{"formula": "hydroxylated α-cristobalite SiO₂(101) with 4.9 single silanols per nm²", "case": "reaction Hf-O-H* + SiCl4 → Hf-O-SiCl3* + HCl (next cycle's ligand exchange; following O-H* + HfCl4 → O-HfCl3* + HCl and then O-HfCl3* + H2O → O-HfCl2(OH)* + HCl and then O-HfCl2(OH)* + H2O → O-HfCl(OH)2* + HCl and then O-HfCl(OH)2* + H2O → O-Hf(OH)3* + HCl; the grafted Hf is bonded to one O and one OH of the surface), in-plane supercell area 1.63 nm²", "xc": "r2SCAN+rVV10", "zero-point correction to the activation barrier (from an intermediate) [eV]": -0.12, "ZPE correction to the transition state energy, referenced to the separated reactants [eV]": 0.03, "ZPE contribution to the adsorption energy of the precursor state before reaction [eV]": 0.06, "ZPE correction to the reaction energy, separated reactants → separated products [eV]": -0.10}
{"formula": "Si(100)-(2×1) surface with every surface dimer terminated by one H per atom", "case": "etch step Cl2(g) → Cl (held as an anion, near the surface but with no covalent bond to it) + Cl (on a further Si and a further Si), with the surface's Si-Si parted (the first reaction of Cl2 near the Si-Si back bond of (*Si)2SiCl2; once the site has reacted with 1 HCl), 1.18 nm² slab cell", "xc": "r2SCAN+rVV10", "zero-point energy contribution to the activation energy from the adsorbed state [eV]": 0.00, "ZPE correction to the transition-state energy (vs. separated reactants) [eV]": 0.01, "zero-point energy contribution to the adsorption energy prior to reaction [eV]": 0.01, "zero-point correction to ΔEr, infinitely separated reactants to product [eV]": 0.04}
{"formula": "otherwise H-covered Si(001)-2×1", "case": "reaction H* + Cl* → HCl(g) (recombinative desorption) at neighbouring atoms of two dimers in one row (Si-H and Ge-Cl), 2.36 nm² cell", "xc": "r2SCAN+rVV10", "remark": "the saddle may be that of another motion", "zero-point vibrational energy correction to the barrier height [eV]": -0.05}